DFT results

antiperovskite Cr3GaN in Pm-3m was studied in GGA-PBEsol, where its density of states N(E) averaged over approximately EF ± 0.2 eV equals 1.002 states/eV per atom, its Voigt–Reuss–Hill shear modulus equals 123.4 GPa, its isotropic Young's modulus in the Voigt–Reuss–Hill (VRH) scheme equals 319.9 GPa, its elastic constant C11 equals 514.4 GPa, its elastic constant C12 equals 135.6 GPa and its elastic constant C44 equals 91.97 GPa.
Within r²SCAN, SrBaCu2As2 in No. 164 is found to have a density of states N(E) averaged over approximately EF ± 0.2 eV of 0.096 states/eV per atom.
rock-salt scandium monoselenide in No. 225 (biaxially strained by +1.5% in the (110) plane) was studied in MS2, where its density of states N(E) averaged over approximately EF ± 0.2 eV equals 0.593 states/eV per atom, its average Fermi velocity equals 6.706 10⁵ m/s, its energy relative to the unstrained structure equals 3.543 meV per atom and its mean in-plane normal stress in the tension-positive convention equals 2.131 GPa.
Within HSE06, Sc2NiAs in No. 38 is found to have a density of states N(E) averaged over approximately EF ± 0.2 eV of 0.366 states/eV per atom, an average Fermi velocity of 4.122 10⁵ m/s, a Voigt–Reuss–Hill shear modulus of 68.37 GPa, an isotropic Young's modulus in the Voigt–Reuss–Hill (VRH) scheme of 170.1 GPa, a Poisson's ratio νH in the Hill approximation of 0.244 and a polycrystalline longitudinal elastic wave velocity vl of 6.195 km s⁻¹.
B4N3P in No. 156 was studied in r2SCAN-L, where its density of states N(E) averaged over approximately EF ± 0.2 eV equals 0.032 states/eV per atom.
Within AM05, V4CN in No. 164 is found to have a density of states N(E) averaged over approximately EF ± 0.2 eV of 0.540 states/eV per atom.
Within HSE06, Ta2V3Cr in No. 166 is found to have a density of states N(E) averaged over approximately EF ± 0.2 eV of 0.367 states/eV per atom.
Within LDA+U, rutile niobium dioxide is found to have a density of states N(E) averaged over approximately EF ± 0.2 eV of 0.506 states/eV per atom.
Sn7C in Amm2 was studied in GGA-PBEsol, where its density of states N(E) averaged over approximately EF ± 0.2 eV equals 0.298 states/eV per atom.
Within GGA-PBEsol, PdRhIn2 in No. 225 is found to have a density of states N(E) averaged over approximately EF ± 0.2 eV of 0.523 states/eV per atom, an average Fermi velocity of 6.598 10⁵ m/s, a Voigt–Reuss–Hill shear modulus of 28.06 GPa, an isotropic Young's modulus in the Voigt–Reuss–Hill (VRH) scheme of 79.42 GPa, an elastic constant C11 of 162.1 GPa and an elastic constant C12 of 153.2 GPa.
ZnPd2In in No. 225 was studied in r²SCAN, where its density of states N(E) averaged over approximately EF ± 0.2 eV equals 0.346 states/eV per atom and its average Fermi velocity equals 10.35 10⁵ m/s.
IrAu3 in No. 139 (fixed IrPt3 cell) was studied in LDA, where its density of states N(E) averaged over approximately EF ± 0.2 eV equals 0.985 states/eV per atom and its average Fermi velocity equals 3.095 10⁵ m/s.
Within HSEsol, Cd2SeTe in No. 166 is found to have a density of states N(E) averaged over approximately EF ± 0.2 eV of 0.159 states/eV per atom.
HfFe4Au in No. 216 was studied in HISS, where its density of states N(E) averaged over approximately EF ± 0.2 eV equals 0.368 states/eV per atom, its spin polarisation of the electronic states near the Fermi level equals 15.22 % and its maximum spin magnetic moment on a single atom equals 3.104 Bohr magnetons.
Nb2VSi2 in No. 127 was studied in GGA-PBEsol, where its density of states N(E) averaged over approximately EF ± 0.2 eV equals 0.769 states/eV per atom, its Voigt–Reuss–Hill shear modulus equals 127.7 GPa, its isotropic Young's modulus in the Voigt–Reuss–Hill (VRH) scheme equals 317.3 GPa, its elastic constant C11 equals 355.3 GPa, its elastic constant C12 equals 131.2 GPa and its elastic constant C13 equals 139.7 GPa.
Within HSE06, Cu2Al3 in No. 164 (under uniaxial strain of +2% in the [11-20] direction) is found to have a density of states N(E) averaged over approximately EF ± 0.2 eV of 0.217 states/eV per atom, an energy relative to the unstrained structure of 2.417 meV per atom and a σ (uniaxial, tension positive) of 2.377 GPa.
Rh3Al5 in No. 42 was studied in BLYP, where its density of states N(E) averaged over approximately EF ± 0.2 eV equals 0.397 states/eV per atom.
Within LDA, W2N in R-3m (at 8 GPa) is found to have a density of states N(E) averaged over approximately EF ± 0.2 eV of 0.524 states/eV per atom and an average Fermi velocity of 4.254 10⁵ m/s.
Within HSE06, FeCoAl2 in No. 225 (under 15 GPa pressure) is found to have a density of states N(E) averaged over approximately EF ± 0.2 eV of 0.239 states/eV per atom and an average Fermi velocity of 8.142 10⁵ m/s.
Within LDA, Ti4N2AsSb in No. 187 is found to have a density of states N(E) averaged over approximately EF ± 0.2 eV of 0.492 states/eV per atom.
NbZn2Ga in P4/mmm was studied in LDA, where its density of states N(E) averaged over approximately EF ± 0.2 eV equals 0.218 states/eV per atom and its average Fermi velocity equals 7.318 10⁵ m/s.
Within LAK, VSiC2 in No. 31 (fixed WSiC2 cell) is found to have a density of states N(E) averaged over approximately EF ± 0.2 eV of 0.395 states/eV per atom, a spin polarisation of the electronic states near the Fermi level of 92.53 % and a maximum spin magnetic moment on a single atom of 1.010 Bohr magnetons.
Within GGA-PBEsol, CuAuAgIn in No. 119 is found to have a density of states N(E) averaged over approximately EF ± 0.2 eV of 0.307 states/eV per atom, an average Fermi velocity of 11.03 10⁵ m/s, a Voigt–Reuss–Hill shear modulus of 28.03 GPa, an isotropic Young's modulus in the Voigt–Reuss–Hill (VRH) scheme of 78.28 GPa, an elastic constant C11 of 140.1 GPa and an elastic constant C12 of 118.6 GPa.
CoPdAgIn in No. 47 (fixed PtPdAgIn cell) was studied in WC, where its density of states N(E) averaged over approximately EF ± 0.2 eV equals 0.979 states/eV per atom, its average Fermi velocity equals 1.869 10⁵ m/s, its spin polarisation of the electronic states near the Fermi level equals -67.21 % and its maximum spin magnetic moment on a single atom equals 1.434 Bohr magnetons.
Within HSE06, Ta2GeSi3 in No. 38 is found to have a density of states N(E) averaged over approximately EF ± 0.2 eV of 0.250 states/eV per atom.
ZrMo in No. 129 was studied in vdW-DF-cx, where its density of states N(E) averaged over approximately EF ± 0.2 eV equals 0.996 states/eV per atom.
Within BEEF-vdW, YAuGe in No. 186 is found to have a density of states N(E) averaged over approximately EF ± 0.2 eV of 0.216 states/eV per atom.
Within WC, Mg2RuCd in No. 44 is found to have a density of states N(E) averaged over approximately EF ± 0.2 eV of 0.535 states/eV per atom and an average Fermi velocity of 4.217 10⁵ m/s.
Within HSE06, SrMgCu in No. 129 is found to have a density of states N(E) averaged over approximately EF ± 0.2 eV of 0.657 states/eV per atom.
CaPtSiGe2 in I4mm (+2.4% biaxial strain in the (110) plane, other dimensions held) was studied in GGA-PBEsol, where its density of states N(E) averaged over approximately EF ± 0.2 eV equals 0.335 states/eV per atom, its energy relative to the unstrained structure equals 14.09 meV per atom and its mean in-plane normal stress in the tension-positive convention equals 4.737 GPa.
Within GGA-PBEsol, W5MoAl2 in No. 115 is found to have a density of states N(E) averaged over approximately EF ± 0.2 eV of 0.422 states/eV per atom, a Voigt–Reuss–Hill shear modulus of 147.1 GPa, an isotropic Young's modulus in the Voigt–Reuss–Hill (VRH) scheme of 371.8 GPa, an elastic constant C11 of 527.2 GPa, an elastic constant C12 of 127.9 GPa and an elastic constant C13 of 135.7 GPa.
Within r²SCAN, SrMgAg2Si2 in No. 164 is found to have a density of states N(E) averaged over approximately EF ± 0.2 eV of 0.395 states/eV per atom, a directionally averaged bare plasma frequency of 4.719 eV, a Drude plasma frequency for light polarized in the basal plane of 5.022 eV, a Drude plasma frequency for light polarized along c of 4.044 eV, a ρ0λ averaged over transport directions of 15.60 10⁻¹⁶ Ω m² and a ρ0λ within the basal plane of 14.20 10⁻¹⁶ Ω m².